Calculated properties

We ran B1WC on Bi₂O₂Se (I4/mmm, tetragonal) (+1.5% (110) biaxial strain) and found that its computed smallest direct gap is 2.218 eV, its energy relative to the unstrained cell is 4.094 meV/atom and its mean in-plane stress, positive in tension is 2.592 GPa.
We ran LDA on Ag₂SnPbBr₆ (silver tin lead bromide) (Cm, monoclinic) (+2% (001) biaxial strain) and found that its computed smallest direct gap is 2.080 eV.